Calculated properties

compound	case	functional	remark	Bader atomic charge of the Si atom taking part in the reaction, at the transition state [e]	Bader atomic charge of the Mo atom taking part in the reaction, at the transition state [e]
dried amorphous SiO2, with strained, exposed Si and 1.4 free OH per nm²	reaction MoO2Cl2 → MoO2Cl2* (in which the surface's O-Si bond parts) at a full inhibitor layer of aniline (bound by aniline → C6H6N* + H*; 1.4 per nm²), less one molecule per cell,, 1.45 nm² cell	r2SCAN+rVV10	an unconfirmed saddle; one patch of a glass that a learned potential made; the slab has a lower form	3.31	2.46